{"formula": "C2H6Cl2STe", "sg": "P21, No. 4", "xc": "PBEsol", "direction-averaged hole mass m_h (harmonic mean) [m_0]": 5.206}
{"formula": "Pb6STe5", "sg": "C2/m, No. 12", "case": "+2% biaxial strain in (010), no Poisson relaxation", "xc": "GLLB-SC", "direction-averaged hole mass m_h (harmonic mean) [m_0]": 0.197}
{"formula": "CaO8SrY4", "sg": "F-43m, No. 216", "xc": "LDA", "direction-averaged hole mass m_h (harmonic mean) [m_0]": 1.505}
{"formula": "Sb4Sr", "sg": "P21/c, No. 14", "xc": "r2SCAN", "remark": "doubtful", "direction-averaged hole mass m_h (harmonic mean) [m_0]": 0.629}
{"formula": "SiI3At", "sg": "Pmn21", "case": "at 6 GPa", "xc": "r²SCAN+D3(BJ)", "direction-averaged hole mass m_h (harmonic mean) [m_0]": 0.619}
{"formula": "S3TeW2", "case": "two-dimensional crystal", "xc": "GAM", "direction-averaged hole mass m_h (harmonic mean) [m_0]": 0.564}
{"formula": "Ga2O7Si2", "sg": "C2/m, No. 12", "case": "uniaxial strain ∥ [001]: -2.4%", "xc": "r2SCAN", "direction-averaged hole mass m_h (harmonic mean) [m_0]": 1.572, "energy relative to the unstrained structure [meV atom⁻¹]": 4.989, "σ_uniaxial (tensile > 0) [GPa]": -6.087}
{"formula": "AgAlGeS4", "sg": "C2, No. 5", "xc": "PBEsol", "direction-averaged hole mass m_h (harmonic mean) [m_0]": 2.118}
{"formula": "SnGeSTe", "sg": "Pm", "case": "+3% uniaxial strain along [010]", "xc": "vdW-DF-C09", "direction-averaged hole mass m_h (harmonic mean) [m_0]": 0.229}
{"formula": "F6GaSb", "sg": "R-3, No. 148", "xc": "HSE06", "remark": "doubtful", "direction-averaged hole mass m_h (harmonic mean) [m_0]": 1.486}
{"formula": "C4H4N8", "sg": "P21/c, No. 14", "case": "at p = 0.5 GPa", "xc": "r²SCAN+D4", "remark": "doubtful", "direction-averaged hole mass m_h (harmonic mean) [m_0]": 3.218}
{"formula": "Cu4NiU", "sg": "F-43m, No. 216", "xc": "r2SCAN", "remark": "doubtful: the gap is so narrow that the bands may be inverted", "direction-averaged hole mass m_h (harmonic mean) [m_0]": 0.665}
{"formula": "Mg3Pb4S3Se4", "sg": "R3m", "xc": "PBEsol", "remark": "doubtful: the gap is so narrow that the bands may be inverted", "direction-averaged hole mass m_h (harmonic mean) [m_0]": 0.234}
{"formula": "MgPb2SnS4", "sg": "C2/m", "xc": "r2SCAN", "direction-averaged hole mass m_h (harmonic mean) [m_0]": 0.265, "Voigt–Reuss–Hill shear modulus [GPa]": 31.17, "polycrystalline Young's modulus (Hill) [GPa]": 79.03, "polycrystalline Poisson's ratio ν (Hill average)": 0.268, "longitudinal wave speed c_L in a polycrystal [km s⁻¹]": 4.069}
{"formula": "As2O6Ra", "sg": "P-31m, No. 162", "case": "uniaxial strain ∥ [1-100]: +0.8%", "xc": "SOGGA", "remark": "doubtful", "direction-averaged hole mass m_h (harmonic mean) [m_0]": 2.106}
{"formula": "Br4IK5", "sg": "C2/m, No. 12", "case": "lattice fixed to that of Tl5Br4I", "xc": "OFR2", "remark": "doubtful", "direction-averaged hole mass m_h (harmonic mean) [m_0]": 1.820}